Computed values

V3Mn2Ni (P4/mmm); DFT (r2SCAN); nearest-neighbour bond length d(V–Ni): 2.54 angstrom; nearest-neighbour bond length d(V–Mn): 2.55 angstrom
monoclinic Y8PdAu2 (C2/m); DFT (r2SCAN); volume: 27.3 A^3/atom